| compound | case | theory | remark | result |
|---|---|---|---|---|
| unsupported (101) nanosheet comprising 5 cationic layers of t-Hf0.5Zr0.5O2 (P42/nmc) | (hkl) in the 3.6 × 3.6 × 5.2 Å cell setting, Hf/Zr ordered in alternate planes, in-plane ε_xx = ε_yy = +1.5%, no adsorbates | r2SCAN+rVV10 | the same calculation in HSE06 missed its lab check; it may have no barrier to the lower form; only metastable; the k-mesh can miss a band edge | IP (bulk VBM, P⁺ surface) 7.51 eV; bulk-referenced ionization potential of the negatively polarized surface 7.58 eV |
| m-HfO2 (-111) slab in vacuum (P21/c, 5 cation layers) | clean slab with optimized in-plane lattice vectors, areas as cleaved | one-shot HSE06 on r2SCAN+rVV10 orbitals and geometries | this method missed its lab check; the k-mesh can miss a band edge | ionization energy from the bulk VBM averaged over both surfaces 8.02 eV |
| a free-standing (010) film of 4 cation layers cut from non-polar orthorhombic (Pbcn) ZrO2 | indexed on a 5.0 × 5.6 × 5.2 Å cell, bare | one-shot HSE06 on r2SCAN+rVV10 orbitals and geometries | not checked against measurements; the Pbcn crystal isn't quite a minimum; it may have no barrier to the lower form; only metastable; the k-mesh can miss a band edge | ionisation energy I (mean of top and bottom faces) 5.38 eV; χ (mean of both faces) 1.21 eV; calculated band gap (counting any surface states) 4.17 eV |
| free-standing slab model of the anatase (I41/amd) TiO2 (112) surface containing 6 cation layers | clean slab with optimized in-plane lattice vectors, areas as cleaved | HSE06 on r2SCAN+rVV10 geometries | this method missed its lab check; the k-mesh can miss a band edge | ionization energy from the bulk VBM averaged over both surfaces 8.98 eV |
| free-standing θ-Al2O3(001) slab (C2/m) with 6 cation layers | indexed on a 11.8 × 2.9 × 5.6 Å cell, 2×1 cell, with 1 × (O replaced by 2 Cl) on each face per 34 Å² cell | r2SCAN+rVV10 | not checked against measurements; the k-mesh can miss a band edge | ionisation energy I (mean of top and bottom faces) 8.58 eV; χ (mean of both faces) 3.39 eV; calculated band gap (counting any surface states) 5.19 eV |